Relaxed structures from a DFT study of a Si dangling bond (backed by three O) near the interface of SiO2 on Si(001)

They can include metastable forms and reference structures, such as a clean host or a free molecule. Learned potentials proposed many of the starting structures, and made any amorphous part.

A reaction's end (ClH6O86Si166, net moment 1 μB), relaxed in HSE06:
259
Lattice="12.1738 0 0 0 12.1738 0 -0.3008 0.1299 29.8115" pbc="T T T"
O 0.966 8.326 0.036
O 5.98 6.081 0.131
Si 9.371 11.26 0.135
O 3.819 1.377 0.25
Si 2.46 8.95 0.42
O 10.433 10.111 0.514
Si 2.268 0.921 0.571
Si 4.49 5.558 0.65
Si 5.299 1.915 0.719
Si 7.466 6.624 0.697
Si 11.726 7.681 0.66
Si 7.13 10.57 0.656
Si 11.91 3.912 0.767
Si 9.564 3.295 0.926
O 9.872 0.326 1.025
Si 2.329 10.98 1.704
Si 3.522 7.343 1.838
Si 6.12 0.078 1.949
Si 10.914 9.438 1.949
Si 1.121 2.436 1.974
Si 12.104 5.873 2.01
Si 7.21 8.594 1.956
Si 4.827 3.739 2.078
Si 8.418 4.976 2.062
Si 9.663 1.402 2.241
Si 0.523 10.418 3.185
Si 4.179 11.56 3.164
Si 2.926 3.146 3.328
Si 1.771 6.645 3.275
Si 5.327 8.014 3.255
Si 6.644 4.288 3.424
Si 10.251 5.562 3.408
Si 9.044 9.097 3.351
Si 7.808 0.692 3.455
Si 11.586 1.783 3.466
Si 3.549 1.224 4.571
Si 1.131 8.551 4.558
Si 4.755 9.806 4.644
Si 10.879 3.682 4.704
Si 2.369 4.921 4.734
Si 5.994 6.184 4.652
Si 8.445 10.964 4.685
Si -0.045 12.111 4.738
Si 7.205 2.487 4.801
Si 9.656 7.349 4.778
Si 1.784 0.615 6.025
Si 5.332 1.839 6.028
Si 4.205 5.535 6.048
Si 11.527 7.977 6.03
Si 2.933 9.161 5.984
Si 6.596 10.373 6.021
Si 9.067 3.078 6.085
Si 0.523 4.311 6.053
Si 7.801 6.741 6.067
Si 10.263 11.56 6.058
Si 9.669 1.235 7.401
Si 1.144 2.46 7.371
Si 4.777 3.682 7.385
Si 8.429 4.908 7.416
Si -0.071 6.139 7.395
Si 3.569 7.359 7.385
Si 7.205 8.565 7.415
Si 10.88 9.761 7.425
Si 2.358 10.972 7.386
Si 5.985 12.201 7.383
Si 7.821 0.645 8.733
Si 11.494 1.864 8.742
Si 2.956 3.085 8.739
Si 10.27 5.527 8.747
Si 1.753 6.732 8.749
Si 4.172 11.58 8.749
Si 6.6 4.278 8.757
Si 5.389 7.945 8.77
Si 9.042 9.15 8.774
Si 0.53 10.402 8.76
Si -0.078 0.062 10.114
Si 3.56 1.253 10.089
Si 7.231 2.466 10.11
Si 10.896 3.699 10.101
Si 2.372 4.905 10.108
Si 5.987 6.098 10.129
Si 9.635 7.309 10.131
Si 1.122 8.555 10.088
Si 4.785 9.774 10.114
Si 8.434 11.006 10.096
Si 5.389 1.854 11.44
Si 11.475 7.933 11.448
Si 2.947 9.144 11.434
Si 1.742 0.67 11.474
Si 9.06 3.11 11.457
Si 0.565 4.284 11.464
Si 4.169 5.501 11.512
Si 7.814 6.682 11.502
Si 6.61 10.407 11.455
Si 10.255 11.638 11.45
Si 5.997 0.061 12.819
Si 9.674 1.309 12.816
Si 4.804 3.646 12.841
Si -0.037 6.109 12.797
Si 3.53 7.354 12.841
Si 7.186 8.557 12.773
Si 10.827 9.774 12.752
Si 2.329 10.969 12.754
Si 1.183 2.493 12.882
Si 8.443 4.867 12.909
Si 5.373 7.986 14.146
Si 8.986 9.209 14.102
Si 0.496 10.328 14.069
Si 4.139 11.562 14.111
Si 7.824 0.762 14.158
Si 11.492 1.916 14.2
Si 10.353 5.518 14.172
Si 1.733 6.704 14.232
Si 3.044 3.025 14.274
Si 6.577 4.228 14.27
Si 9.716 7.411 15.412
Si 8.366 11.075 15.422
Si -0.106 12.158 15.39
Si 5.976 6.17 15.467
Si 1.052 8.553 15.537
Si 4.769 9.792 15.523
Si 3.588 1.109 15.603
Si 10.925 3.727 15.629
Si 2.499 4.906 15.587
Si 7.147 2.403 15.753
Si 7.938 6.608 16.629
Si 10.283 11.438 16.699
Si 1.771 0.113 16.77
Si 2.831 9.363 16.797
Si 6.433 10.933 16.753
Si 8.893 3.579 16.884
Si 0.684 4.342 16.926
Si 11.253 8.459 16.86
Si 5.524 1.043 16.988
Si 4.304 5.587 16.987
O 8.304 5.09 17.117
O 10.739 9.956 17.216
O 2.326 10.836 17.282
O 0.405 5.787 17.617
H 4.788 4.355 17.68
H 10.046 0.14 17.876
O 7.831 7.649 17.878
O 3.073 8.425 18.127
O 1.248 0.792 18.152
O 1.053 3.366 18.179
O 6.863 10.171 18.153
O 9.239 3.141 18.423
O 11.344 7.85 18.372
Si 4.136 7.299 18.635
Si 7.01 8.688 18.792
Si 11.73 6.37 18.859
O 5.526 8.082 18.947
Si 1.57 2.098 19.026
O 10.4 5.488 19.04
Si 4.581 1.323 19.199
O 3.181 2.174 19.236
Si 9.67 4.169 19.608
O 4.257 11.999 19.81
O 3.732 6.65 20.074
H 11.043 10.081 20.056
O 5.609 2.068 20.202
O 0.456 6.408 20.18
O 7.822 8.832 20.178
O 0.762 1.982 20.423
O 8.395 4.655 20.442
O 10.735 3.403 20.51
Cl 1.618 10.813 20.622
O 6.067 5.736 20.817
O 10.579 0.858 21.136
O 7.997 1.463 21.096
O 8.688 11.145 21.138
Si 3.5 11.402 21.115
Si 11.522 2.185 21.179
Si 4.67 6.352 21.366
Si 6.546 2.016 21.518
Si 7.258 4.927 21.531
Si 8.12 9.682 21.518
H 1.839 8.745 21.577
Si 9.104 0.431 21.661
Si 0.564 6.915 21.704
O 4.237 10.121 21.725
O 1.826 7.873 21.982
O 6.708 3.512 22.095
O 11.341 7.644 22.053
O 3.368 0.369 22.236
O 5.027 7.692 22.186
O 3.989 5.228 22.305
O 6.733 9.771 22.329
O 9.212 9.013 22.476
O 0.756 5.612 22.636
Si 5.246 9.226 22.608
O 5.872 1.079 22.666
O 11.767 2.627 22.715
O 7.772 5.805 22.789
Si 4.354 1.151 23.248
O 3.907 2.689 23.193
O 9.979 4.562 23.218
Si 10.394 8.224 23.209
O 9.037 0.514 23.276
Si 3.88 4.243 23.576
Si 11.003 3.489 23.852
Si 8.96 5.634 23.871
O 9.734 7.029 24.086
Si 1.073 5.276 24.176
O 11.268 9.144 24.221
O 4.996 9.403 24.203
O 2.466 4.502 24.295
O 11.302 0.235 24.483
Si 9.848 0.921 24.601
O 4.248 0.457 24.711
O 10.092 2.508 24.749
O -0.078 4.28 24.739
O 5.051 4.527 24.662
O 1.124 6.643 25.018
O 1.699 11.999 24.975
O 4.803 7.048 25.172
O 8.415 5.109 25.289
Si 5.435 8.499 25.478
O 7.058 8.495 25.637
Si 0.224 12.148 25.624
Si 11.178 9.363 25.832
Si 3.083 12.273 25.78
O 9.065 0.435 25.904
Si 4.952 5.603 25.866
O 9.591 9.409 26.113
O -0.239 10.732 26.295
Si 1.123 7.356 26.464
O 2.263 8.503 26.499
O 0.321 1.294 26.598
O 11.872 8.12 26.622
Si 8.078 9.261 26.642
O 6.29 5.722 26.747
O 3.293 10.993 26.735
O 2.91 1.382 26.758
Si 7.762 5.066 26.758
O 3.694 5.204 26.775
O 7.47 10.749 26.839
O 4.809 8.981 26.893
O 7.471 3.548 27.207
Si 8.291 12.094 27.201
Si 3.309 9.469 27.262
Si 1.56 1.916 27.484
O 1.755 3.535 27.64
O 1.401 6.189 27.571
O 7.29 1.038 27.775
Si 2.489 4.991 27.817
O 8.728 5.875 27.78
O 8.175 8.468 28.043
Si 7.294 2.514 28.426
O 9.332 11.729 28.381
Si 8.739 7.15 28.811
O 2.997 9.378 28.848
O 1.278 1.209 28.914
H -0.167 4.278 29.169
H 6.041 10.485 29.227
O 5.899 2.591 29.26
O 3.167 5.17 29.279
O 8.557 2.814 29.379
O 10.263 7.421 29.352
